DFT results

With LC-ωPBE-D3(BJ)/SMD//B3LYP-D4, we obtain for the Ge(OH)₂F-SiH₃ + H₂O₂ reaction in water (Ge–Si bond oxidation, cluster model of SiGe) (multistep oxidation in 1 M etchant with 3 extra explicit solvent waters) (remark: this method missed its lab check) a relative free energy of the product complex (PC) at 25 °C, with the sum of the isolated reactants set to zero of -413.9 kJ/mol.
With r²SCAN+rVV10, we obtain for the etch step (*N)3SiF + HF(g) + H2O(g) → (*N)2SiF2 + *NH + H2O(g) (HF breaking the Si-N back bond, with H2O as the proton's relay) on amorphous Si3N4 with 4.3 NH2 and 4.3 NH per nm² (starting geometry around one Si atom: Si-F bond of 1.59 Å, Si-N bonds of 1.73, 1.76 and 1.78 Å, in a cell of 1.16 nm²) (remark: not checked against measurements; its edge-sharing tetrahedra may be unusually reactive; one patch of a glass that a learned potential made; one site of one small amorphous model; the surface is metastable, as it has a lower form) an E_rxn, isolated reactants to isolated products of -0.50 eV.
With r²SCAN+rVV10//rev-vdW-DF2, we obtain for the reaction CH2CH* → C2H2* + H* on Al/Ir-terminated IrAl(110) (remark: not checked against measurements) an energy change of the surface reaction, each species adsorbed on its own of -0.69 eV.
With DFT-r2SCAN, we obtain for an O vacancy decorated with 2 H near the interface of amorphous SiO₂ on amorphous InGaZnO₄ (model no. 2) (5.7 Å deep in a-SiO₂, measured from interface 1) (remark: one site in one model; a metastable level in HSE06; the passivant doesn't stay bonded at the defect; the same calculation in HSE06 missed its lab check) an Et − Ev (+2/0), a-InGaZnO₄ of 0.39 eV.